{"compound": "MgZn3S2Se2", "space_group": "P3m1", "system": "(11-20) surface, 8.0 Å film", "method": "r2SCAN", "ionization potential [eV]": 6.26}
{"compound": "orthorhombic tridymite (silicon dioxide)", "space_group": "#20", "system": "(110) surface, film thickness 13.1 Å", "method": "PBEsol+D3(BJ)", "ionization potential [eV]": 6.88, "expt.": "SiO2 (amorphous): ionisation energy 9.4 eV"}
{"compound": "orthorhombic titania(010)", "space_group": "#62", "system": "film thickness 7.5 Å", "method": "HSE06", "electron affinity [eV]": 3.96, "expt.": "TiO2 (rutile, P42/mnm): electron affinity 3.9 eV (approximate)"}
{"compound": "TiSi", "space_group": "Cmmm", "method": "LDA", "remark": "doubtful: it includes the strain energy of another functional's geometry", "energy of formation [eV per atom]": -0.60, "expt.": "TiSi (orthorhombic, Pnma): formation enthalpy -39.2 kcal/mol, or -0.85 eV/atom"}
{"compound": "orthorhombic TaW3", "space_group": "#65", "method": "PBEsol", "transverse speed of sound in a polycrystal [km/s]": 2.650, "elastic Debye temperature [K]": 349.5}
{"compound": "rhombohedral Sc2SeTe2", "space_group": "#166", "method": "PBE+D3(BJ)", "density of states within about 0.2 eV of the Fermi level [states/eV per atom]": 0.116}
{"compound": "monoclinic AlGa3In2Sb6", "space_group": "#8", "method": "PBE", "remark": "doubtful: it includes the strain energy of another functional's geometry", "energy of formation [eV per atom]": -0.11}
{"compound": "cotunnite-type CaH2", "space_group": "Pnma", "system": "(010) surface, 5.3 Å film", "method": "PET-MAD-S 1.6+D3(BJ) (machine-learned potential)", "surface energy [J/m²]": 0.89}
{"compound": "Hf2S8SnTi", "system": "free-standing 2D crystal", "method": "PBEsol", "electron affinity [eV]": 5.69}
{"compound": "S2Se2SnTi", "system": "free-standing 2D crystal", "method": "r2SCAN", "lattice constant a [Å]": 3.615, "lattice constant b [Å]": 6.429, "mean distance to the nearest neighbour [Å]": 2.519, "height between the outermost atoms [Å]": 2.964, "mean distance from Ti to its 6 nearest neighbours [Å]": 2.531}
{"compound": "hexagonal MoNbSe4", "space_group": "#187", "system": "S(Se) (next to 3 Nb), sublattice concentration 1/16", "method": "rev-vdW-DF2", "remark": "doubtful", "density of states within about 0.4 eV of the Fermi level [states/eV per atom]": 0.389}
{"compound": "tetragonal CdTe2Zn", "space_group": "#115", "system": "V(Te)^0, periodic cell with 32 atoms", "method": "PBEsol", "mean outward shift of the defect site's first shell of neighbours [Å]": -0.117, "largest shift of a host atom [Å]": 0.855}